DFT results

| compound | method | remark | result |
|---|---|---|---|
| gas-phase reaction AlH2I → AlHI + H | RPBE//PBE0-D3(BJ) | not checked against measurements | ΔH_298K of reaction 312.7 kJ mol⁻¹ |
| gas-phase reaction AlH3(NEtMe2) + HF → AlH2F(NEtMe2) + H2 | ωB97M-V//PBE0-D3(BJ) | - | ΔH_298K for the reaction -182.9 kJ mol⁻¹; Gibbs free energy change of the reaction at 298 K and 1 bar -175 kJ mol⁻¹; Gibbs free energy change of the reaction at 500 K and 1 bar -170 kJ mol⁻¹; Gibbs free energy change of the reaction at 700 K and 1 bar -166 kJ mol⁻¹ |
| gas-phase reaction SiH3(NEt2) → SiH2 + HNEt2 | PBE0-D3(BJ) | not checked against measurements | ΔH_298K for the reaction 274.0 kJ mol⁻¹; ΔS of reaction at T = 298 K and p = 1 bar 152 J/(mol K) |
| gas-phase reaction HfCl3(OiPr) → HfHCl3 + Me2CO | PBE0-D3(BJ) | not checked against measurements | ΔH_298K for the reaction 257.1 kJ mol⁻¹; ΔS of reaction at T = 298 K and p = 1 bar 162 J/(mol K) |